the study of doping limits (r2SCAN+rVV10, against HSE06's band edges) predicts that cubic barium titanium phosphide Ba4TiP4 [P-43n, cubic] has a n-type doping limit below the conduction-band bottom of -0.08 eV and a p-type doping limit above the valence-band top of 0.19 eV.